Formula, Symmetry, Theory, Result
Ag1 Ba2 Cu1 Sb2, P6̄m2, HSE, calculated E_gap 0.43 eV
NdPd2Ge2, I4/mmm, r²SCAN, reflectivity at 450 nm 37 %; reflectivity at 550 nm 41 %; reflectivity at 633 nm 51 %; reflectivity at 650 nm 53 %